Computed values

crystal	space group	case	functional	remark	result
TaMoCo₆	I4mm	-	DFT-r2SCAN	-	DOS near EF (about ±0.2 eV) 0.894 states/eV per atom
Rb₂AgNiF₆	Fm3̄m	-	BLYP	-	DOS near EF (about ±0.2 eV) 0.162 states/eV per atom; spin polarisation in the vicinity of the Fermi level 99.41 %; highest spin magnetic moment among all atomic sites 1.086 μB
Fe₃Sn₂Ge	P6/mmm	120° spin structure	DFT-PBEsol	doubtful	DOS near EF (about ±0.2 eV) 1.214 states/eV per atom
CuAsSe₄	C2/m	applied [100]–[010] shear of +3.6%	DFT-r2SCAN	-	DOS near EF (about ±0.2 eV) 0.498 states/eV per atom
V₃Nb₃Ge₂Si	P6̄2m	external pressure of 20 GPa	OFR2	-	DOS near EF (about ±0.2 eV) 0.706 states/eV per atom; spin polarisation in the vicinity of the Fermi level -28.96 %; highest spin magnetic moment among all atomic sites 0.896 μB
NiGe	F-43m	-	DFT-r2SCAN	-	DOS near EF (about ±0.2 eV) 0.511 states/eV per atom; Fermi-surface average of vF 8.126 10⁵ m/s; energy relative to the P213 phase 437.2 meV/atom
Sc2AsSb	R-3m	-	mBEEF	-	DOS near EF (about ±0.2 eV) 0.154 states/eV per atom; Fermi-surface average of vF 6.625 10⁵ m/s
Ti₂NbMn₃	P4/mmm	-	MS-B86bl	doubtful: the k-mesh, or the interpolation on it, may be too coarse	DOS near EF (about ±0.2 eV) 0.964 states/eV per atom
AuCu	Pm-3m	+1.2% biaxial strain in the (001) plane	SG4	-	DOS near EF (about ±0.2 eV) 0.302 states/eV per atom; Fermi-surface average of vF 10.78 10⁵ m/s; direction-averaged in-plane stress σip (positive for tension) -0.324 GPa
La4Rh4InGa	C2/m	-	DFT-r2SCAN	-	DOS near EF (about ±0.2 eV) 0.722 states/eV per atom
Cd₄SSe₂Te	P4/mmm	-	DFT-PBEsol	-	DOS near EF (about ±0.2 eV) 0.201 states/eV per atom; polycrystalline shear modulus in the Voigt-Reuss-Hill approximation 30.86 GPa; aggregate Young's modulus Y (VRH) 80.27 GPa; C11 107.8 GPa; C12 54.98 GPa; C13 41.00 GPa
Ni4Cu3	I4/mmm	-1.5% biaxial strain in the (001) plane	DFT-HSE06	-	DOS near EF (about ±0.2 eV) 0.373 states/eV per atom; spin polarisation in the vicinity of the Fermi level -44.93 %; highest spin magnetic moment among all atomic sites 0.932 μB
Co2AgNi5	P2	+1.5% biaxial strain in the (001) plane	BLYP	-	DOS near EF (about ±0.2 eV) 1.269 states/eV per atom; spin polarisation in the vicinity of the Fermi level -75.31 %; highest spin magnetic moment among all atomic sites 1.695 μB
CrFe5Pd2	I4/mmm	-	DFT-r2SCAN	doubtful: the cells may be in different spin or electronic states, so their differences needn't come from the stated change	DOS near EF (about ±0.2 eV) 0.469 states/eV per atom; spin polarisation in the vicinity of the Fermi level 6.59 %; highest spin magnetic moment among all atomic sites 3.189 μB; orbital moment of the most magnetic element -0.026 μB
Hf₃Nb₂C₄	C2/m	-	DFT-r2SCAN	-	DOS near EF (about ±0.2 eV) 0.277 states/eV per atom
LuPt₂Al₂	P4/nmm	under uniaxial strain of -1% in the [110] direction	SG4	-	DOS near EF (about ±0.2 eV) 0.446 states/eV per atom; E_strained − E_unstrained 0.904 meV/atom; uniaxial stress (+ tensile, − compressive) -1.667 GPa